Simulation summary

| crystal | space group | system | method | result | observed |
|---|---|---|---|---|---|
| La3P2Te | P-3m1 | - | r2SCAN+rVV10 | mean Bader atomic volume of lanthanum 23.1 Å³; mean Bader atomic volume of phosphorus 33.0 Å³; mean Bader atomic volume of tellurium 41.9 Å³ | - |
| monoclinic BiCa2KCl8 | P2/m | - | r2SCAN+rVV10 | dNN(Ca–Cl) 2.69 Å; dNN(Bi–Cl) 2.70 Å; dNN(K–Cl) 2.95 Å | - |
| Fr2RaNb2O7 | C2/m | - | r2SCAN | size of the Nb NMR quadrupolar coupling CQ 93.4 MHz; highest Nb NQR frequency 15.5 MHz | - |
| hexagonal SnTiS2 | P63/mmc | - | HSE06 | calculated electronic band gap 0.00 eV | - |
| AgPdAs2O7 | C2 | - | r2SCAN | dNN(As–O) 1.66 Å; dNN(Pd–O) 2.01 Å; dNN(Ag–O) 2.27 Å | - |
| 3R-NbS2 | - | - | r2SCAN+rVV10 | mh* (ab plane) 1.9 m_0; c-axis hole effective mass 6.6 m_0 | - |
| tetragonal Pd12Cr3Ti | P4/mmm | - | r2SCAN | Ti 3d orbital occupancy per atom 2.6; centroid of the occupied Ti 3d PDOS (EF = 0) -2.66 eV; Cr 3d orbital occupancy per atom 4.8; centroid of the occupied Cr 3d PDOS (EF = 0) -1.80 eV; Pd 4d orbital occupancy per atom 9.3; centroid of the occupied Pd 4d PDOS (EF = 0) -2.90 eV | - |
| SrY12Ni6 | Im-3 | - | r2SCAN | reflectance trough wavelength 690 nm; reflectance at the dip minimum 54 % | - |
| trigonal OsTlLiCl6 | P-31c | - | r2SCAN+rVV10 | Os spin moment magnitude (with SOC) 1.07 Bohr magnetons | - |
| orthorhombic MnSb | Pmma | - | r2SCAN | max. atomic-sphere spin moment ms 3.93 Bohr magnetons; E(best non-AM order) − E(best AM order) -89 meV per magnetic atom | MnSb (P63/mmc): ordered moment 3.3 μB (powder, for Mn, 293 K, form factor extrapolated to H = 0, neutron diffraction) |
| hexagonal Zn2Pt3Y | P6/mmm | - | r2SCAN | resistivity–mean free path product along the worst axis 19.4 ×10⁻¹⁶ Ω m² | - |
| orthorhombic Ga2Hf | Cmmm | - | r2SCAN | Hf 5d contribution to N(EF) in states per eV per Hf atom 0.51; Ga 4s contribution to N(EF) in states per eV per Ga atom 0.023; Ga 4p contribution to N(EF) in states per eV per Ga atom 0.13 | - |
| Mg3Zr | P4/nmm | - | r2SCAN | optical dielectric constant (real part, 633 nm) -24; imaginary part of the dielectric constant at a wavelength of 633 nm 21 | - |
| Y2Ni3PdAs4 | P-4m2 | - | r2SCAN | second-order elastic constant C11 179 GPa; second-order elastic constant C12 99.0 GPa; second-order elastic constant C13 106 GPa; second-order elastic constant C33 201 GPa; second-order elastic constant C44 51.0 GPa; second-order elastic constant C66 34.1 GPa | - |
| tetragonal TlCaH | P4/nmm | - | r2SCAN | N(EF) with SOC 0.24 per eV per atom | - |
| tetragonal V5SiC2 | I4/mcm | - | r2SCAN | reflectance trough wavelength 400 nm; reflectance at the dip minimum 45 % | - |
| orthorhombic Sr3As4 | Fdd2 | - | r2SCAN+rVV10 | average QTAIM charge of Sr 1.42 e; average QTAIM charge of As -1.06 e | - |
| orthorhombic CoLiCs2O4 | Fddd | - | r2SCAN+U | electron DOS effective mass 12 m_0; conduction band effective density of states Nc at 300 K 1.1e+21 cm⁻³; energy difference from the first conduction band to the next with the same spin 0.00 eV; effective mass (holes) 17 m_0; density of states effective mass of holes 12 m_0; effective density of states at the valence band edge at 300 K 1.1e+21 cm⁻³ | - |
| rhombohedral Sn2CuNi4Y | R-3m | - | r2SCAN | Y 4d contribution to N(EF) in states per eV per Y atom 0.56; Ni 3d contribution to N(EF) in states per eV per Ni atom 0.55; Cu 3d contribution to N(EF) in states per eV per Cu atom 0.15; Sn 5s contribution to N(EF) in states per eV per Sn atom 0.043; Sn 5p contribution to N(EF) in states per eV per Sn atom 0.35 | - |
| CsAuO | I4/mmm | - | r2SCAN+rVV10 shifted to the HSE06 gap | refractive index extrapolated to infinite wavelength 2.03; electronic part of the relative permittivity (εel) 4.11; 589 nm refractive index 2.11; long-wavelength birefringence 0.166; refractive-index anisotropy at 589 nm 0.205; optical absorption edge at 1 μm⁻¹ (direct transitions only) 3.35 eV | - |
| monoclinic PuBr3 | C2/m | - | r2SCAN+rVV10 shifted to the HSE06 gap | optical absorption edge at 1 μm⁻¹ (direct transitions only) 3.00 eV; calculated absorption onset relative to the band gap 0.16 eV; optical absorption edge at 10 μm⁻¹ (direct transitions only) 4.76 eV; direct absorption coefficient at 589 nm 0.00 per μm; photovoltaic efficiency limit of a 0.5 μm film from direct optical transitions 4.8 % | - |
| hexagonal BiSnSc4N2 | P-6m2 | recoil-free γ-ray resonance absorption by tin-119 | r2SCAN | tin isomer shift referenced to SnO2 or CaSnO3 2.14 mm/s; tin quadrupole splitting Δ 2.83 mm/s; Vzz at the Sn nucleus -34.1 ×10²¹ V/m²; asymmetry parameter of the electric field gradient at Sn 0.00 | - |
| cubic PbRbFr2F6 | Fm-3m | - | r2SCAN | enthalpy of formation -2.67 eV/atom | - |
| rhombohedral In2BiCsBr6 | R3 | - | r2SCAN+rVV10 | barycentre of the filled part of the In 5s band referenced to the valence band edge Ev -2.92 eV; In 5p orbital occupancy per atom 0.9; Br 4p orbital occupancy per atom 5.4; barycentre of the filled part of the Br 4p band referenced to the valence band edge Ev -2.97 eV | - |